Within r2SCAN+rVV10, a Si atom (in H2ISi; bonded to 2 H and I, and to F of the surface) of reacted SiH2I2 (split into FH2ISi (with F from the slab, with no bond to the surface) and I (on Si)) on Si(100)-(2×1), with one F on each dimer atom (coverage 0.85 per nm²) (remark: other products may be lower) is found to have a bond length Si-H of 1.47 Å, a bond length Si-I of 2.43 Å, a bond length Si-F (to the surface) of 1.61 Å and a height above the adsorbate-free surface's top heavy atom of 1.5 Å.
Within r2SCAN+rVV10, a Si atom (in C3H9O4Si; bonded to H and 2 O, and to O of the surface) of the adsorbed product of the step O-SiHMe(OEt)* + O3 → O-SiH(OEt)(OOOMe)* (earlier: SiHMe(OEt)2 binds at O-H and loses OEt as EtOH) on α-cristobalite SiO2(101) with 4.9 single silanols per nm² (coverage 0.61 per nm²) (remark: the product may have lower forms) is found to have a bond length Si-H of 1.47 Å, a shortest bond length Si-O of 1.63 Å, a longest bond length Si-O of 1.66 Å, a bond length Si-O (to the surface) of 1.61 Å and a height above the adsorbate-free surface's top heavy atom of 1.2 Å.